Computed values

MnRuNiAl intermetallic in F-43m, Co incorporated on the Ru sublattice (Co_Ru), 1 in every 8 substituted | rVV10 | density of states N(E) averaged over approximately EF ± 0.4 eV: 0.660 states/eV per atom | spin polarization around the Fermi energy: 48.53 % | total spin magnetic moment of the cell: 32.78 Bohr magnetons | largest atomic spin magnetic moment: 3.171 Bohr magnetons
chromium nickel boride (Cr2NiB2) in Immm, Co incorporated on the Ni sublattice (Co_Ni), 1 in every 7 substituted | MS-B86bl | density of states N(E) averaged over approximately EF ± 0.4 eV: 0.598 states/eV per atom
CaMgSn6 intermetallic in P4/mmm, Ta incorporated on the Ca sublattice (Ta_Ca), 1 in every 4 substituted | DFT-HSE06 | density of states N(E) averaged over approximately EF ± 0.4 eV: 0.399 states/eV per atom
Y2ZnAl intermetallic in Fm-3m, neutral missing Y atom (V_Y), periodic cell with 32 atoms | DFT-r2SCAN | density of states N(E) averaged over approximately EF ± 0.4 eV: 0.618 states/eV per atom